Computed values

Sr₃Ni₂Ge₂H₃F (space group Imm2) by r²SCAN -> calculated bandgap energy 0.00 eV
PbO2 (space group Fm-3m) by HSE06 -> calculated bandgap energy 0.00 eV [expt.: PbO2 (β, P42/mnm): optical gap = 1.7 eV]